Simulation summary

orthorhombic Pb$_3$HgSeTe$_3$ [Amm2, no. 38] | HISS | transverse sound velocity v$_t$ of the polycrystalline aggregate 1.403 km s⁻¹ | Θ$_D$ (elastic) 144.3 K
rhombohedral Rb$_2$K$_2$BeAsP [R3m, no. 160] | PBE0 | transverse sound velocity v$_t$ of the polycrystalline aggregate 1.601 km s⁻¹ | Θ$_D$ (elastic) 162.5 K
orthorhombic LiAuS [Cmcm, no. 63] | PBEsol | transverse sound velocity v$_t$ of the polycrystalline aggregate 1.175 km s⁻¹ | Θ$_D$ (elastic) 147.6 K
Sn5PbC4Ge2 [P1] | PET-MAD-S 1.6 (machine-learned potential) | transverse sound velocity v$_t$ of the polycrystalline aggregate 2.692 km s⁻¹ | Θ$_D$ (elastic) 328.3 K
triclinic Mg$_2$ScWS$_3$O$_3$ [P1, no. 1] | PET-OMAD-S (machine-learned potential) | transverse sound velocity v$_t$ of the polycrystalline aggregate 2.887 km s⁻¹ | Θ$_D$ (elastic) 385.9 K
orthorhombic VTaP$_2$ [Imm2, no. 44] | PBEsol | transverse sound velocity v$_t$ of the polycrystalline aggregate 3.751 km s⁻¹ | Θ$_D$ (elastic) 512.0 K
monoclinic ordered Cd$_{0.25}$Hg$_{0.25}$Zn$_{0.5}$Te$_{0.5}$Se$_{0.5}$ [P2, no. 3] | PBE0 | transverse sound velocity v$_t$ of the polycrystalline aggregate 1.807 km s⁻¹ | Θ$_D$ (elastic) 196.4 K
orthorhombic YTeF [Cmcm, no. 63] | HSE06 | transverse sound velocity v$_t$ of the polycrystalline aggregate 2.106 km s⁻¹ | Θ$_D$ (elastic) 239.4 K
orthorhombic Y$_2$AgGe [Amm2, no. 38] | PBEsol | transverse sound velocity v$_t$ of the polycrystalline aggregate 2.534 km s⁻¹ | Θ$_D$ (elastic) 294.1 K
cubic TaV$_3$Pt$_4$Al$_4$ [P-43m, no. 215] | BEEF-vdW | transverse sound velocity v$_t$ of the polycrystalline aggregate 2.514 km s⁻¹ | Θ$_D$ (elastic) 322.8 K
Mg2ThS4 [Cmmm] | PBEsol | transverse sound velocity v$_t$ of the polycrystalline aggregate 2.482 km s⁻¹ | Θ$_D$ (elastic) 292.5 K
monoclinic ordered Mg$_{0.25}$Cd$_{0.25}$Hg$_{0.5}$Se$_{0.25}$Te$_{0.75}$ [Cm, no. 8] | PBEsol | transverse sound velocity v$_t$ of the polycrystalline aggregate 1.407 km s⁻¹ | Θ$_D$ (elastic) 147.6 K
monoclinic ordered In$_{0.5}$Ga$_{0.5}$Sb$_{0.25}$As$_{0.75}$ [Cm, no. 8] | PET-OMat-S (machine-learned potential) | transverse sound velocity v$_t$ of the polycrystalline aggregate 2.311 km s⁻¹ | Θ$_D$ (elastic) 251.4 K
hexagonal ordered LaZn$_{1.5}$Cd$_{0.5}$ [P-6m2, no. 187] | PBEsol | transverse sound velocity v$_t$ of the polycrystalline aggregate 1.893 km s⁻¹ | Θ$_D$ (elastic) 222.7 K
KNaLi2Be4Sb3P [Cm] | PBEsol | transverse sound velocity v$_t$ of the polycrystalline aggregate 2.520 km s⁻¹ | Θ$_D$ (elastic) 310.4 K
monoclinic In$_3$Al$_2$GaN$_6$ [C2/m, no. 12] | PBEsol | transverse sound velocity v$_t$ of the polycrystalline aggregate 4.154 km s⁻¹ | Θ$_D$ (elastic) 625.1 K
InAl3AsSb3 [R3m] | HSE06 | transverse sound velocity v$_t$ of the polycrystalline aggregate 2.626 km s⁻¹ | Θ$_D$ (elastic) 282.9 K
monoclinic CsAlS$_2$ [C2/c, no. 15] | PBEsol | transverse sound velocity v$_t$ of the polycrystalline aggregate 1.656 km s⁻¹ | Θ$_D$ (elastic) 176.8 K
Y4Zr3ScP4 [C2/m] | MACE-MPA-0 (machine-learned potential) | transverse sound velocity v$_t$ of the polycrystalline aggregate 3.150 km s⁻¹ | Θ$_D$ (elastic) 380.1 K
OsRu3Se8 [R-3] | PBEsol | transverse sound velocity v$_t$ of the polycrystalline aggregate 3.428 km s⁻¹ | Θ$_D$ (elastic) 437.1 K
trigonal FeCo$_2$Ir$_6$ [P-31m, no. 162] | SevenNet-l3i5 (machine-learned potential) (remark: not the ground state) | transverse sound velocity v$_t$ of the polycrystalline aggregate 2.662 km s⁻¹ | Θ$_D$ (elastic) 369.8 K
orthorhombic ordered SrPtSi$_{2.5}$Ge$_{0.5}$ [Amm2, no. 38] | SevenNet-l3i5 (machine-learned potential) | transverse sound velocity v$_t$ of the polycrystalline aggregate 2.002 km s⁻¹ | Θ$_D$ (elastic) 250.5 K
tetragonal Co$_4$Si [I4/m, no. 87] | PBEsol | transverse sound velocity v$_t$ of the polycrystalline aggregate 3.123 km s⁻¹ | Θ$_D$ (elastic) 480.1 K
orthorhombic Sr$_2$Mg$_2$PdPtSi$_4$ [C222, no. 21] | PET-OMat-S (machine-learned potential) | transverse sound velocity v$_t$ of the polycrystalline aggregate 2.962 km s⁻¹ | Θ$_D$ (elastic) 361.5 K